We ran GAM on NbMoTe4 in P-3m1 and found that its D(E) averaged from about 0.4 eV below to about 0.4 eV above EF is 0.488 states/eV per atom.
When MgSnB4 in P6/mmm, No. 191 is calculated with RPA@r²SCAN, the E_f is 0.23 eV per atom.